First-principles data

Hf₂Si₂O₅N₂ in non-crystalline form, reaction Si-N + HBr → Si-Br + H-N of one molecule with one Si-N bond, at one 1.75 Å bond picked for a low transition state and as typical, with the attacked Si bonded to 2 O and 2 N, and the leaving N to 3 Si at angles of 110° and 120° to the bond; transition-state theory on r2SCAN+rVV10 (remark: not checked against measurements; a learned potential made the glass; other bonds change too; includes the molecule's move from another atom, where it may react more easily; the attacked bond doesn't fully break; a higher saddle may lie on the way; no tunnelling or back reaction); common logarithm of the preexponential factor A in s⁻¹ (T = 25 °C, zero-point contribution included): 14.0; common logarithm of the preexponential factor A in s⁻¹ (T = 400 °C, zero-point contribution included): 13.3; common logarithm of the preexponential factor A in s⁻¹ (T = 900 °C, zero-point contribution included): 13.1